SrAgTeBr [P4/nmm]; TPSSh; calculated energy gap 1.79 eV
Mg2NiAl3 [P63/mmc], neutral Mg vacancy, 36-atom cell, from the pure elements; BEEF-vdW (remark: doubtful: it includes the strain energy of another functional's geometry); defect formation enthalpy ΔHf 1.33 eV
Al₅Se₈, film, in (001) orientation,, about 10 Å thick, with S for the outermost Se; DFT-PBEsol; electronic density of states near the Fermi level (within about 0.2 eV) 0.263 states/eV per atom
(010) PtPdRb₂O₄ surface [Amm2, no. 38], 4.9 Å film; SevenNet-l3i5 (machine-learned potential); specific surface energy 0.15 J m-2
U4Ir4GaSn [P4/m]; MACE-MPA-0 (machine-learned potential); Voigt–Reuss–Hill shear modulus 36.37 GPa; aggregate Young's modulus Y (VRH) 100.7 GPa; largest normal-mode wavenumber at the simulation cell's Brillouin-zone center 142.8 1/cm; enthalpy of mixing ΔH_mix from the P4/mbm end members U₂Ir₂Sn and U₂Ir₂Ga -2.745 meV/atom; νH 0.384; longitudinal acoustic velocity (polycrystalline average) 3.537 km s⁻¹
(101) Ga₆Y surface [P4/nbm, no. 125], 4.6 Å film; DFT (r2SCAN); specific surface energy 0.90 J m-2
AlGaSe₃, neutral aluminum-on-gallium antisite defect (Al_Ga) in a sheet, 30-atom cell; DFT-PBEsol; calculated largest gap near EF 1.767 eV; calculated energy gap between occupied and unoccupied states 1.767 eV
Cu₃TiO₄ [Cm, no. 8]; DFT-PBEsol; electronic density of states near the Fermi level (within about 0.4 eV) 0.497 states/eV per atom